Cs8HfMo6O24 (C2/m) | r2SCAN | avg. Bader vol. (Cs): 34.6 Å^3 | avg. Bader vol. (Hf): 10.2 Å^3 | avg. Bader vol. (Mo): 11.4 Å^3 | avg. Bader vol. (O): 18.5 Å^3
C7H9CuNO7P2 (P-1) | r2SCAN+rVV10 | avg. Bader vol. (N): 13.4 Å^3 | avg. Bader vol. (H): 4.0 Å^3 | avg. Bader vol. (Cu): 9.4 Å^3 | avg. Bader vol. (C): 9.6 Å^3 | avg. Bader vol. (P): 3.5 Å^3 | avg. Bader vol. (O): 15.7 Å^3
Pd5AuIn4 (P4/mmm) | r2SCAN | avg. Bader vol. (Pd): 17.8 Å^3 | avg. Bader vol. (Au): 18.7 Å^3 | avg. Bader vol. (In): 16.0 Å^3
Hf3AsN (Cmcm) | r2SCAN | avg. Bader vol. (Hf): 15.0 Å^3 | avg. Bader vol. (As): 22.8 Å^3 | avg. Bader vol. (N): 12.2 Å^3
YScAg2Sn2 (P3m1) | r2SCAN | avg. Bader vol. (Y): 16.7 Å^3 | avg. Bader vol. (Sc): 13.1 Å^3 | avg. Bader vol. (Ag): 23.8 Å^3 | avg. Bader vol. (Sn): 29.2 Å^3
La2Fe2Ge2C (C2/m) | r2SCAN | avg. Bader vol. (La): 21.9 Å^3 | avg. Bader vol. (Fe): 13.8 Å^3 | avg. Bader vol. (Ge): 23.9 Å^3 | avg. Bader vol. (C): 14.2 Å^3
ScHfAg (Cmcm) | r2SCAN | avg. Bader vol. (Sc): 12.6 Å^3 | avg. Bader vol. (Hf): 23.9 Å^3 | avg. Bader vol. (Ag): 25.6 Å^3
Pr3Ni6Si2 (Im-3m) | r2SCAN | avg. Bader vol. (Pr): 20.1 Å^3 | avg. Bader vol. (Ni): 13.8 Å^3 | avg. Bader vol. (Si): 17.2 Å^3